Simulation summary

Task: estimate the HSE06 on r²SCAN geometries result for an O atom (bonded to 2 In and 1 Ga; 3.80 Å from the defect) at interstitial H (charge +1; as a hydroxyl; nearest metals Ga at 2.3 Å, Ga at 2.6 Å, In at 2.7 Å, Zn at 3.0 Å and Ga at 3.2 Å) in amorphous InGaZnO_x (In/Ga/Zn molar ratio 1/4/1) (remark: such values missed their lab check; a learned potential made the glass).
Answer: nuclear quadrupole coupling constant C_Q of ¹⁷O 6.06 MHz

Q: What does r²SCAN with semicore states give for an O atom (bonded to 2 In and 2 Zn at 1.97 to 2.30 Å) in amorphous InGaZnO_x (In/Ga/Zn molar ratio 2/1/2) (defect-free, quenched sample 5) (remark: such values missed their lab check; a learned potential made the glass)?
A: The nuclear quadrupole coupling constant C_Q of ¹⁷O is -1.52 MHz.

Task: estimate the LAK on r²SCAN geometries result for an O atom (bonded to 3 In and 1 Ga at 1.87 to 2.26 Å) in non-crystalline In-Ga oxide of metal composition In:Ga = 2:1 (defect-free, quenched sample 6) (remark: such values missed their lab check; a learned potential made the glass).
Answer: nuclear quadrupole coupling constant C_Q of ¹⁷O 1.50 MHz

Q: What does r2SCAN give for an O atom (bonded to 3 In; 3.25 Å from the defect) at interstitial H (charge -1; as H on metal; nearest metals In at 1.8 Å, In at 2.6 Å, In at 2.9 Å, In at 3.0 Å and In at 3.1 Å) in amorphous InGaZnO_x (In/Ga/Zn molar ratio 10/1/1) (remark: such values missed their lab check; a learned potential made the glass; the structure isn't a minimum in HSE06; usually not the lowest form at this charge)?
A: The nuclear quadrupole coupling constant C_Q of ¹⁷O is 3.33 MHz and the quadrupolar asymmetry is 0.64.

Q: What does HSE06 on r²SCAN geometries give for an O atom (bonded to 3 In and 1 Zn; 3.95 Å from the defect) at an O vacancy with one H 4.1 Å away (charge -1; as H on metal; the missing O was bonded to 3 In and 1 Ga; the metals nearest to the vacant site are In at 1.6 Å, In at 1.7 Å, In at 2.5 Å, In at 3.3 Å and In at 3.4 Å) in amorphous InGaZnO_x (In/Ga/Zn molar ratio 4/1/1) (remark: such values missed their lab check; a learned potential made the glass; it may ionize in a larger cell; metals trap two of the electrons, and in HSE06 such forms are almost never as stable as charge +1)?
A: The nuclear quadrupole coupling constant C_Q of ¹⁷O is 3.28 MHz.

Q: What does r2SCAN give for an O atom (bonded to 1 In and 2 Ga; 3.38 Å from the defect) at an O vacancy holding one H (charge -1; as H on metal; the missing O was bonded to 2 In and 2 Ga; nearest metals In at 1.6 Å, In at 2.1 Å, Ga at 2.2 Å, Ga at 2.3 Å and Zn at 3.4 Å) in amorphous InGaZnO_x (In/Ga/Zn molar ratio 2/3/1) (remark: such values missed their lab check; a learned potential made the glass; metals trap two of the electrons, and in HSE06 such forms are almost never as stable as charge +1; the sign means little, as η is near 1)?
A: The nuclear quadrupole coupling constant C_Q of ¹⁷O is -4.92 MHz and the quadrupolar asymmetry is 0.93.

Task: estimate the r2SCAN result for an O atom (bonded to 2 In and 2 Zn; 3.10 Å from the defect) at interstitial H (charge -1; as H on metal; nearest metals Zn at 1.7 Å, In at 1.9 Å, Zn at 2.2 Å, Zn at 3.3 Å and In at 3.5 Å) in amorphous InGaZnO_x (In/Ga/Zn molar ratio 5/1/6) (remark: such values missed their lab check; a learned potential made the glass; usually not the lowest form at this charge; the sign means little, as η is near 1).
Answer: nuclear quadrupole coupling constant C_Q of ¹⁷O -2.82 MHz and quadrupolar asymmetry 0.96

Task: estimate the r2SCAN result for an O atom (bonded to 1 In, 1 Ga and 1 Zn; 3.52 Å from the defect) at interstitial H (charge -1; as a hydroxyl; nearest metals Ga at 2.4 Å, In at 2.5 Å, In at 2.8 Å, In at 3.0 Å and In at 3.6 Å) in amorphous InGaZnO_x (In/Ga/Zn molar ratio 3/2/1) (remark: such values missed their lab check; a learned potential made the glass; it may ionize in a larger cell; metals trap two of the electrons, and in HSE06 such forms are almost never as stable as charge +1).
Answer: nuclear quadrupole coupling constant C_Q of ¹⁷O 3.96 MHz and quadrupolar asymmetry 0.64